Simulation summary

SnV6O12 in R-3 / r2SCAN meta-GGA / heat of formation: -2.5 eV per atom